DFT results

Within r²SCAN+rVV10, SiMe3Cl adsorbed on GaN(10-10), with one F on each top Ga and one H on each top N (coverage 1.01 per nm², reacted: split into SiC3H9F (with F from the surface, unbound) and Cl (on Ga), 1 Si-Cl bond opened) (remark: not checked against measurements; other products may be lower) is found to have a reactive adsorption energy from the gas (negative if exothermic) of -1.52 eV.

SiMe3Cl adsorbed on bare rutile GeO2(110) (coverage 0.93 per nm², reacted: split into SiC3H9 (on O) and Cl (on Ge), 1 Si-Cl bond opened) was studied in RPBE-D3//r²SCAN+rVV10 (remark: not checked against measurements; depends on the slab's thickness; other products may be lower), where its reactive adsorption energy from the gas (negative if exothermic) equals -1.47 eV.

hexafluorobutadiene adsorbed on bare β-Si3N4(0001) (coverage 0.67 per nm², reacted: split into C2F3 (on N and Si), C2F2 (on N and Si) and F (on Si), 1 C-C and 1 C-F bonds opened) was studied in HSE06-D3//r²SCAN+rVV10 (remark: not checked against measurements; the surface is metastable, as it has a lower form; other products may be lower), where its reactive adsorption energy from the gas (negative if exothermic) equals -7.90 eV.

Within ωB97M-V//r²SCAN+rVV10, OH on α-cristobalite SiO2 (101) with 4.9 Si-H groups per square nanometre (coverage 0.61 per nm², reacted: its O on 1 Si, H came loose from the slab, and in the surface 1 Si-H bond opened) (remark: not checked against measurements; other products may be lower) is found to have a reactive adsorption energy from the gas (negative if exothermic) of -1.68 eV.

AlEt3 adsorbed on bare monoclinic HfO2(001) (coverage 0.95 per nm², reacted: split into AlC4H10 (on Hf and O) and C2H5 (on Hf), 1 Al-C bond opened) was studied in rev-vdW-DF2//r²SCAN+rVV10 (remark: not checked against measurements; counts from the monomer, though the vapour can be largely dimers; the surface is metastable, as it has a lower form; other products may be lower), where its reactive adsorption energy from the gas (negative if exothermic) equals -3.05 eV.

Within r²SCAN+rVV10, InMe3 adsorbed on bare Nb(110) (coverage 0.81 per nm², reacted: split into InCH3 (on Nb) and 2 × CH3 (on Nb), 2 In-C bonds opened) (remark: this method missed its lab check; other products may be lower) is found to have a reactive adsorption energy from the gas (negative if exothermic) of -4.51 eV.

Within ωB97M-V//r²SCAN+rVV10, Br2 adsorbed on the clean m-ZrO2(-111) surface (coverage 0.75 per nm², reacted: split into Br (on Zr) and Br (on O and Zr), 1 Br-Br bond opened) (remark: not checked against measurements; other products may be lower) is found to have a reactive adsorption energy from the gas (negative if exothermic) of -1.17 eV.

Within r²SCAN+rVV10, NO(ads) on Si0.5Ge0.5(100)-(2×1)-Cl, with two Cl per dimer, one on each atom (coverage 0.82 per nm², reacted: its N on 1 Ge and 1 Si, its O on 1 Si, inserted into a surface bond, and in the surface 2 Ge-Si bonds opened) (remark: not checked against measurements; one random arrangement of the alloy; other products may be lower) is found to have a reactive adsorption energy from the gas (negative if exothermic) of -1.11 eV.